First-principles data

r2SCANh predicts that ordered Hf0.25Zr0.75Se3 in Cm, No. 8 ([010] axis strained uniaxially by -1.5%) has a calculated energy gap of 1.1 eV. LDA gives AlFe2Mn in P4/mmm, No. 123 (remark: without LO-TO splitting) a highest-frequency Γ mode without LO–TO splitting of 398 1/cm. rVV10 predicts that C4H5BrClN3 in P-1, No. 2 (under biaxial strain of +4.5% in the (001) plane, other dimensions fixed) (remark: doubtful) has a directional harmonic mean hole mass ⟨1/mh*⟩⁻¹ of 2.676 m₀. r²SCAN gives PtCo2W in P4/mmm, No. 123 a formation energy from the elements of 0.1 eV atom⁻¹. PBEsol0 gives C8H6O4 in P-1 (at 2 GPa) a calculated energy gap of 4.2 eV. MACE-MPA-0 (machine-learned potential) gives MgHg4S5 in P3m1 (-3% uniaxial strain along [1-100]) a mean atomic volume of 26 Å3/atom. vdW-DF3-opt1 predicts that Ta3Sb4 in I4/mmm, No. 139 has a DOS within ~0.2 eV of EF of 0.460 states/eV per atom. GGA-PBEsol gives Al2PtNi in P4/mmm, No. 123 (+1.5% [100]/[001] shear strain) a DOS within ~0.2 eV of EF of 0.415 states/eV per atom, a Fermi velocity averaged over the Fermi surface of 6.587 10⁵ m/s, a total energy per atom referenced to zero strain of 1.002 meV per atom and a stress in shear of 1.646 GPa. HSE gives PdGeS in Pca2_1, No. 29 ((010) plane strained biaxially by +0.75%) an energy at which optical absorption first reaches 10 per micrometre of 1.315 eV, an optical reflectivity at a wavelength of 589 nm of 47.17 %, a refractive index at 589 nm of 4.796, an absorption index k at 589 nm of 1.649, a refractive index at 193 nm of 1.676 and an absorption index k at 193 nm of 1.834. HSEsol predicts that Rn in P6_3/mmc, No. 194 has a calculated energy gap of 6.0 eV. LDA gives chromium sulfide chloride in P3m1, No. 156 (P = 4 GPa) a maximum spin magnetic moment on a single atom of 2.660 Bohr magnetons, an E_MCA (positive: easy axis, negative: easy plane) of 0.022 meV per atom, a magneto-crystalline anisotropy energy (MAE) per volume (positive values favour an easy axis) of 0.209 MJ/m³ and a mL (most magnetic element) of -0.019 Bohr magnetons. LDA predicts that Ni6HfGe6 in P6/mmm, No. 191 ((0001) plane strained biaxially by -0.75%) has a DOS within ~0.4 eV of EF of 0.590 states/eV per atom. PET-MAD-S 1.6 (machine-learned potential) predicts that ordered ZnS0.5Se0.25Te0.25 in I-42m, No. 121 has an elastic stiffness coefficient c44 of 40.84 GPa, an isotropic Poisson ratio (VRH) of 0.292, a polycrystalline P-wave velocity of 4.569 km s⁻¹, a polycrystalline shear wave velocity of 2.475 km s⁻¹ and an elastic-constant Debye temperature TD of 291.4 K. vdW-DF-C09 predicts that CrFCl2 in Immm, No. 71 (under biaxial strain of +2% in the (001) plane, other dimensions fixed) has a net magnetic moment μ of 0.8 μB per atom. TASK gives InCo7 in Fm-3m, No. 225 a calculated energy gap of 0.0 eV. MACE-MPA-0 (machine-learned potential) gives Nb6MoRh in Pmmm a polycrystalline shear modulus in the Voigt-Reuss-Hill approximation of 58.89 GPa, a Hill Young's modulus EH of 162.6 GPa, an isotropic Poisson ratio (VRH) of 0.380, a polycrystalline P-wave velocity of 5.801 km s⁻¹, a polycrystalline shear wave velocity of 2.550 km s⁻¹ and an elastic-constant Debye temperature TD of 331.2 K.